a-InGaZnO<sub>4</sub> (6.9 OH/nm²), surface Ga atom (bonded to 3 O, and to Cl of the adsorbate; 1.1 Å below the adsorbate-free surface's top heavy atom) beside reacted SiH2Cl2 (split into ClH2Si (on O) and Cl (on Ga)), surface coverage 0.86 nm⁻²; r2SCAN ΔSCF on r2SCAN+rVV10 geometries (remark: its lab check passed, but had no case like this; one small patch, and a learned potential made the glass; the surface is metastable, as it has a lower form; its calibration, in a metal, may not carry over; other products may be lower); gallium 2p3/2 ionisation energy referred to the adsorbate-free surface's vacuum level after calibration against a single measured line: 1122.42 eV